Simulation summary

According to DFT (r2SCAN), a vacancy of Si next to interstitial H in α-quartz SiO2 in P3221 (in its lowest form at each charge) (remark: depends on the cell's size; not checked against measurements) has a V_rel (q = -1, EF = VBM) of -31.4 Å3, a relaxation volume in charge state -1 with the Fermi level at the conduction band minimum of -46.3 Å3, a dE_f/dε_∥ ((001) biaxial strain, tension positive, charge state -1, EF = E_VBM) of 50 meV/%, a dE_f/dε for uniaxial stress ∥ [100] (ε > 0 in tension, q = -1, EF = E_VBM, min. over orientations) of -54 meV/% and a strain coefficient of the formation energy (tension positive) for uniaxial loading along [100] with free lateral relaxation, most positive over orientations, charge -1, Fermi level at EV of 62 meV/%.
At the hybrid DFT (HSE06) level, a pair made of a substitutional Zn dopant and a substitutional Zn dopant in silicon (most stable configuration of each charge state) (remark: the spin is unsure) shows a relaxation volume in charge state 0 of 6.9 Å3, a slope of the defect formation energy versus biaxial strain in the (001) plane (tensile positive) for charge state 0 of -53 meV/%, a strain derivative of the defect formation energy for uniaxial stress along [110] (tensile strain positive), charge state 0, minimum over defect orientations of -59 meV/% and a strain derivative of the defect formation energy for uniaxial stress along [110] (tensile strain positive), charge state 0, maximum over defect orientations of 10 meV/%.
According to DFT (r2SCAN), interstitial Cl diffusion in tungsten carbide in #187 (kick-out configuration with Cl in place of C at the energy minimum, taken at the highest saddle for 3D migration, with 4 C and 4 W around Cl) (remark: rough, from a coarse k-mesh) has a trace of the relaxation volume tensor of 18.8 Å3.
At the hybrid DFT (HSE06) level, a pair made of Li at an interstitial site and Zn incorporated on the Ga sublattice in beta-gallium oxide (most stable configuration of each charge state) (remark: not checked against measurements) shows a V_rel (q = +2, EF = VBM) of 12.8 Å3 and a relaxation volume in charge state +2 with the Fermi level at the conduction band minimum of 27.7 Å3.
According to hybrid DFT (HSE06), Si on Zr's site next to Sr on Zr's site in monoclinic ZrO2 in P21/c (in its lowest form at each charge) (remark: not checked against measurements) has a V_rel (q = -2, EF = VBM) of 18.1 Å3, a relaxation volume in charge state -2 with the Fermi level at the conduction band minimum of 19.2 Å3, a dE_f/dε_∥ ((001) biaxial strain, tension positive, charge state -2, EF = E_VBM) of -165 meV/% and a dE^f/dε under [100] uniaxial tension, charge state -2, EF = EV of -132 meV/%.
At the hybrid DFT (HSE06) level, Cu at an interstitial site in calcium fluoride in #225 (in the lowest-energy configuration along its migration path) (remark: a rival form or path lies close; not checked against measurements) shows a V_rel (q = +2, EF = VBM) of 21.2 Å3 and a relaxation volume in charge state +2 with the Fermi level at the conduction band minimum of 45.6 Å3.
At the hybrid DFT (HSE06) level, a pair made of Sn incorporated on the Hf sublattice and Si incorporated on the Hf sublattice in monoclinic hafnium oxide (most stable configuration of each charge state) (remark: not checked against measurements) shows a relaxation volume in charge state 0 of 2.0 Å3, a slope of the defect formation energy versus biaxial strain in the (001) plane (tensile positive) for charge state 0 of 184 meV/% and a ∂E_form/∂ε for [100] uniaxial loading with free lateral relaxation, tensile strain positive, charge 0 of 50 meV/%.
At the hybrid DFT (HSE06) level, a pair made of Ga incorporated on the Mg sublattice and Ga incorporated on the Mg sublattice in magnesium oxide (most stable configuration of each charge state) (remark: the pair may not be bound; not checked against measurements) shows a V_rel (q = -2, EF = VBM) of 29.8 Å3, a relaxation volume in charge state -2 with the Fermi level at the conduction band minimum of 9.1 Å3, a lowest (most negative or least positive) strain derivative of the formation energy among defect orientations, (001) biaxial tension, charge state -2, Fermi level at the valence band maximum of -433 meV/%, an upper bound over defect orientations of the formation energy change per unit tensile biaxial strain in the (001) plane, charge -2, Fermi level at VBM of -418 meV/%, a dE_f/dε for uniaxial stress ∥ [110] (ε > 0 in tension, q = -2, EF = E_VBM, min. over orientations) of -254 meV/% and a strain coefficient of the formation energy (tension positive) for uniaxial loading along [110] with free lateral relaxation, most positive over orientations, charge -2, Fermi level at EV of -159 meV/%.
According to DFT (r2SCAN), Tc incorporated on the Ga sublattice in gallium arsenide (most stable configuration of each charge state) has a V_rel (q = +1, EF = VBM) of 1.0 Å3, a relaxation volume in charge state +1 with the Fermi level at the conduction band minimum of 18.7 Å3, a dE_f/dε_∥ ((001) biaxial strain, tension positive, charge state +1, EF = E_VBM) of -5 meV/% and a dE^f/dε under [110] uniaxial tension, charge state +1, EF = EV of -2 meV/%.
At the DD-r2SCAN level, a pair made of N incorporated on the O sublattice and La incorporated on the Zr sublattice in zircon (ZrSiO₄) (most stable configuration of each charge state) (remark: the pair may not be bound; not checked against measurements) shows a V_rel (q = -1, EF = VBM) of 19.7 Å3 and a relaxation volume in charge state -1 with the Fermi level at the conduction band minimum of 15.4 Å3.
According to hybrid DFT (HSE06), a pair made of Ti incorporated on the Al sublattice and Ca incorporated on the Al sublattice in aluminum nitride (most stable configuration of each charge state) (remark: not checked against measurements) has a V_rel (q = -1, EF = VBM) of 17.5 Å3, a relaxation volume in charge state -1 with the Fermi level at the conduction band minimum of 10.5 Å3, a dE_f/dε_∥ ((001) biaxial strain, tension positive, charge state -1, EF = E_VBM) of -541 meV/%, a dE_f/dε for uniaxial stress ∥ [100] (ε > 0 in tension, q = -1, EF = E_VBM, min. over orientations) of -193 meV/% and a strain coefficient of the formation energy (tension positive) for uniaxial loading along [100] with free lateral relaxation, most positive over orientations, charge -1, Fermi level at EV of -191 meV/%.
According to DFT (r2SCAN), Br migration by the interstitial mechanism in MoN in Pnma (at rest Br takes a site of N and pushes that atom out, at the highest saddle for diffusion in three dimensions, Br next to 6 N and 4 Mo, host N/Mo displaced off the lattice sites) (remark: rough, from a coarse k-mesh) has a trace of the relaxation volume tensor of 28.8 Å3.
According to DD-r2SCAN, Co incorporated on the Zn sublattice in zinc blende ZnS (most stable configuration of each charge state) (remark: not checked against measurements) has a V_rel (q = -1, EF = VBM) of -3.3 Å3, a relaxation volume in charge state -1 with the Fermi level at the conduction band minimum of -13.2 Å3, a dE_f/dε_∥ ((001) biaxial strain, tension positive, charge state -1, EF = E_VBM) of 13 meV/%, a dE_f/dε for uniaxial stress ∥ [110] (ε > 0 in tension, q = -1, EF = E_VBM, min. over orientations) of 2 meV/% and a strain coefficient of the formation energy (tension positive) for uniaxial loading along [110] with free lateral relaxation, most positive over orientations, charge -1, Fermi level at EV of 12 meV/%.
According to DFT (r2SCAN), a pair made of an O vacancy defect and Al incorporated on the Ge sublattice in tetragonal germanium dioxide (most stable configuration of each charge state) (remark: not checked against measurements) has a V_rel (q = -1, EF = VBM) of 2.0 Å3, a relaxation volume in charge state -1 with the Fermi level at the conduction band minimum of -6.3 Å3, a dE_f/dε_∥ ((001) biaxial strain, tension positive, charge state -1, EF = E_VBM) of -131 meV/% and a dE^f/dε under [100] uniaxial tension, charge state -1, EF = EV of -35 meV/%.
At the DFT (r2SCAN) level, a pair made of Y incorporated on the Al sublattice and Y incorporated on the Al sublattice in α-alumina (most stable configuration of each charge state) (remark: not checked against measurements) shows a V_rel (q = +1, EF = VBM) of 25.6 Å3 and a relaxation volume in charge state +1 with the Fermi level at the conduction band minimum of 33.5 Å3.
According to DFT (r2SCAN), a pair made of Si incorporated on the In sublattice and Be incorporated on the In sublattice in indium phosphide (most stable configuration of each charge state) has a relaxation volume in charge state 0 of -41.4 Å3, a (dE_f/dε_∥)_min over orientations, (001) biaxial strain, tension positive, q = 0 of 157 meV/%, a maximum dE_f/dε over defect orientations for biaxial tensile strain in the (001) plane, charge state 0 of 166 meV/%, a strain derivative of the defect formation energy for uniaxial stress along [110] (tensile strain positive), charge state 0, minimum over defect orientations of 76 meV/% and a strain derivative of the defect formation energy for uniaxial stress along [110] (tensile strain positive), charge state 0, maximum over defect orientations of 82 meV/%.